{"formula": "monoclinic ordered Mg0.25Zn0.75Se0.5Te0.5", "sg": "Cm, no. 8", "xc": "PET-MAD-S 1.6 (machine-learned potential)", "polycrystalline shear modulus in the Voigt-Reuss-Hill approximation [GPa]": 22.09, "VRH-averaged elastic modulus E [GPa]": 57.38, "Poisson's ratio from the Hill-averaged bulk and shear moduli": 0.299}
{"formula": "Y3Al2S6", "sg": "C2/m", "xc": "PET-MAD-S 1.6 (machine-learned potential)", "polycrystalline shear modulus in the Voigt-Reuss-Hill approximation [GPa]": 44.12, "VRH-averaged elastic modulus E [GPa]": 107.8, "largest normal-mode wavenumber at the simulation cell's Brillouin-zone center [cm⁻¹]": 326.1, "mixing energy relative to Al5S6 and Y5S6 in the C2/m structure [meV/atom]": 95.38, "Poisson's ratio from the Hill-averaged bulk and shear moduli": 0.222, "polycrystalline longitudinal elastic wave velocity vl [km/s]": 5.737}
{"formula": "Ba3Be3As2PH3", "sg": "R3", "xc": "r²SCAN", "polycrystalline shear modulus in the Voigt-Reuss-Hill approximation [GPa]": 43.78, "VRH-averaged elastic modulus E [GPa]": 105.1, "mixing energy relative to BaBePH and BaBeAsH in the P3m1 structure [meV/atom]": -0.214, "Poisson's ratio from the Hill-averaged bulk and shear moduli": 0.201, "polycrystalline longitudinal elastic wave velocity vl [km/s]": 4.961, "transverse wave speed cT in a polycrystalline solid [km/s]": 3.036}
{"formula": "Sr2CuAsO", "sg": "P21/m", "xc": "HSE06", "polycrystalline shear modulus in the Voigt-Reuss-Hill approximation [GPa]": 38.44, "VRH-averaged elastic modulus E [GPa]": 95.28, "Poisson's ratio from the Hill-averaged bulk and shear moduli": 0.239, "polycrystalline longitudinal elastic wave velocity vl [km/s]": 4.674, "transverse wave speed cT in a polycrystalline solid [km/s]": 2.736, "Debye temperature (elastic) [K]": 325.7}
{"formula": "Ba3In2AsP3", "sg": "Cm", "xc": "SevenNet-0 (machine-learned potential)", "polycrystalline shear modulus in the Voigt-Reuss-Hill approximation [GPa]": 9.89, "VRH-averaged elastic modulus E [GPa]": 26.23, "largest normal-mode wavenumber at the simulation cell's Brillouin-zone center [cm⁻¹]": 267.1, "mixing energy relative to Ba3In2As4 and Ba3In2P4 in the C2/m structure [meV/atom]": 19.00, "Poisson's ratio from the Hill-averaged bulk and shear moduli": 0.326, "polycrystalline longitudinal elastic wave velocity vl [km/s]": 2.817}
{"formula": "monoclinic BaAs3", "sg": "C2/m, no. 12", "xc": "PET-OMat-S (machine-learned potential)", "polycrystalline shear modulus in the Voigt-Reuss-Hill approximation [GPa]": 17.34, "VRH-averaged elastic modulus E [GPa]": 44.50, "Poisson's ratio from the Hill-averaged bulk and shear moduli": 0.283, "polycrystalline longitudinal elastic wave velocity vl [km/s]": 3.336, "transverse wave speed cT in a polycrystalline solid [km/s]": 1.835, "Debye temperature (elastic) [K]": 197.8}
{"formula": "Ir4Ni", "sg": "I4/m", "xc": "PET-OMat-S (machine-learned potential)", "polycrystalline shear modulus in the Voigt-Reuss-Hill approximation [GPa]": 162.1, "VRH-averaged elastic modulus E [GPa]": 412.7, "elastic constant C11 [GPa]": 486.2, "elastic constant C12 [GPa]": 209.6, "elastic constant C13 [GPa]": 217.7, "elastic constant C33 [GPa]": 461.9}
{"formula": "orthorhombic Zn2BaGe2O7", "sg": "Cmcm, no. 63", "xc": "MACE-MPA-0 (machine-learned potential)", "polycrystalline shear modulus in the Voigt-Reuss-Hill approximation [GPa]": 25.34, "VRH-averaged elastic modulus E [GPa]": 68.84, "largest normal-mode wavenumber at the simulation cell's Brillouin-zone center [cm⁻¹]": 755.4, "Poisson's ratio from the Hill-averaged bulk and shear moduli": 0.358, "polycrystalline longitudinal elastic wave velocity vl [km/s]": 4.988, "transverse wave speed cT in a polycrystalline solid [km/s]": 2.344}